AgMnF4 (P21/c) / r2SCAN / average volume per atom: 13.0 A^3/atom
PrMnO4 (I41/amd) / HSE06 (remark: 4f levels left out) / calculated band-gap energy: 3.21 eV
orthorhombic NbRuB (niobium ruthenium boride) (Pmma, #51) / r2SCAN+rVV10 / bulk modulus B: 294 GPa
tetragonal intermetallic SrCu₄Au₈ (I4/mmm, #139), (110) face / r2SCAN / specific surface energy: 1.06 J/m^2
monoclinic ordered YBi₂Ta₀.₇₅Nb₀.₂₅O₇ (P2/m, #10) / r2SCANh / magnetic moment per atom: 0.00 μB per atom
orthorhombic Sm₃GaS₆ (samarium gallium sulfide) (Cmc2₁, #36) / r2SCAN / rigidity modulus: 30 GPa / E: 79 GPa
monoclinic Sr₂Ti₆O₁₃ (strontium titanium oxide) (C2/m, #12) / r2SCAN+U / rigidity modulus: 62 GPa / E: 161 GPa
tetragonal Mo₂RuB₂ (molybdenum ruthenium boride) (P4/mnc, #128), (101) face, slab: large / BEEF-vdW, on RPBE's structures / adsorption energy ΔE_H calculated with the BEEF-vdW functional: -0.54 eV
cubic intermetallic Mo₃Ir (Pm3̄n, #223), (211) face / PBEsol / specific surface energy: 3.14 J/m^2
zinc-blende Ge₀.₅Si₀.₅, (110) face / G0W0 from r2SCAN, with the vacuum from r2SCAN / G0W0 electron affinity: 4.35 eV / E_vac − E_VBM (G0W0, lowest-energy surface): 5.60 eV
elpasolite Rb2NaYF6 (Fm-3m) / r2SCAN / mass density: 3.83 g/cm^3 / energy above the lowest-energy combination of other phases: 3 meV/atom / cohesive energy: 4.78 eV atom⁻¹
monoclinic Cd₄GeSe₆ (Cc, #9) / HSE06 / calculated direct band gap: 1.66 eV / calculated band gap in the presence of spin-orbit coupling: 1.57 eV [lab value: band gap 1.77 eV (single crystal, direct, photocurrent quantum yield spectra)]
rhombohedral MgMnO₃ (magnesium manganese oxide) (R3̄, #148) / r2SCAN+rVV10 / average volume per atom: 9.6 A^3/atom
alpha-sodium monouranate / HSE06 / calculated direct band gap: 3.87 eV
monoclinic SrSI (C2/m, #12) / r2SCAN+rVV10 / mass density: 3.84 g/cm^3 / energy above the lowest-energy combination of other phases: 34 meV/atom / cohesive energy: 3.93 eV atom⁻¹
orthorhombic CuGeAsSe (Pca2₁, #29) / r2SCAN+rVV10 / magnetic moment per atom: 0.00 μB per atom
tetragonal intermetallic W₂Tc₃Al (P4/mmm, #123), (110) face / r2SCAN / vacuum work function: 4.86 eV
triclinic Cd₁₅Be₈AuO₂₄ (cadmium beryllium gold oxide) (P1, #1), (111̄) face / r2SCAN (remark: may be polar) / specific surface energy: 0.93 J/m^2
Ga2O3 (Pbcn) / r2SCANh / magnetic moment per atom: 0.00 μB per atom
CaAl2O4 (P21), (10-1) surface, atoms: as cut, against: SiC / r2SCAN / IE (semilocal DFT): 5.36 eV / χ (semilocal DFT): 0.37 eV
monoclinic Cr₅Se₈ (chromium selenide) (C2/m, #12) / optB88-vdW / magnetic moment per atom: 0.00 μB per atom
tetragonal intermetallic RhPd₂ (I4/mmm, #139), (103) face / RPBE / vacuum work function: 4.93 eV
rhombohedral La₃BiO₆ (lanthanum bismuth oxide) (R3̄, #148) / r2SCANh / ΔEf: -3.06 eV atom⁻¹
claudetite (arsenious oxide) / r2SCAN+rVV10 / ΔEf: -1.30 eV atom⁻¹ [lab value: formation enthalpy -313 kcal/mol for As4O6 (monoclinic, 298 K)]
orthorhombic Cs₂VSe₃ (cesium vanadium selenide) (Cmcm, #63) / r2SCAN+rVV10 (remark: the magnetic order is undecided) / magnetic moment per atom: 0.17 μB per atom
tetragonal Ti₅GaSb₂ (titanium gallium antimonide) (I4/mcm, #140) / r2SCAN / mass density: 6.51 g/cm^3 / energy above the lowest-energy combination of other phases: -43 meV/atom / cohesive energy: 4.54 eV atom⁻¹ / total DOS at the Fermi energy: 0.65 per eV per atom
trigonal intermetallic CoAuSn₂ (P3̄m1, #164) / r2SCAN+rVV10 / average volume per atom: 19.1 A^3/atom
hexagonal intermetallic Sr₂NiCu (P6₃/mmc, #194), (0001) face / RPBE / adsorption energy of atomic nitrogen at the GGA-RPBE level: 0.10 eV
hexagonal Na₆ZnO₄ (sodium zinc oxide) (P6₃mc, #186) / r2SCAN+rVV10 / average volume per atom: 12.8 A^3/atom
tetragonal Nb₈Ni₂PdSb₄ (niobium nickel palladium antimonide) (I4̄2m, #121) / PBEsol / bulk modulus B: 169 GPa
TlBaAg2Te4 (I4mm) / r2SCAN / formation energy of the most stable exchange antisite pair: -0.17 eV
Cu2HgGeTe3S (Cm) / r2SCAN+rVV10 / ΔEf: -0.17 eV atom⁻¹